DFT results

WC-type MoN [P-6m2], (11-20) facet, slab thickness = 8.6 Å
functional: DFT (PBE)
workfunction: 4.33 eV
experimental value: MoN (phase not stated): work function = 5.33 eV (capacitor top electrode material)

HfZr2TiSi4 [Pm]
functional: PET-OMAD-S (machine-learned potential)
volume: 16.5 Å3/atom

Co-Pd compound Co3Pd4 [C2/m], (100) facet, slab thickness = 5.2 Å
functional: DFT (PBEsol)
workfunction: 4.68 eV

silver aluminum sulfide (AgAlS2) [P3m1], (11-20) facet, slab thickness = 15.7 Å
functional: DFT (PBEsol)
EA: 4.26 eV

ordered W0.75Mo0.25O3 [Cm], N substitutional on O (site 6 of 7), 4.17% N doping
functional: DFT (r2SCAN)
remark: doubtful: the cells may differ in a second way, such as a distortion that only some of them made, so their differences needn't come from the stated change
length of lattice vector a: 10.64 Å
unit-cell edge length b: 10.64 Å
average distance from the dopant site to its nearest neighbor: 1.905 Å
volume change per atom: -1.758 %

scandium bismuth aluminum oxide (Sc2BiAlO6) [R3]
functional: DFT (PBEsol)
length of lattice vector a: 5.338 Å
length of lattice vector c: 14.32 Å
density: 5.948 g/cm³
average nearest-neighbor distance: 2.002 Å
average distance from Sc to its 6 nearest neighbors: 2.119 Å

indium selenide (InSe) [R3m], sheet, number of layers: 1
functional: r2SCAN+rVV10
remark: doubtful: it includes the strain energy of another functional's geometry
ΔH_f: -0.60 eV atom⁻¹

pyrite-type SnO2 [Pa-3], (001) surface, 5.2 Å film
functional: DFT (PBEsol)
γ_surf: 1.47 J/m2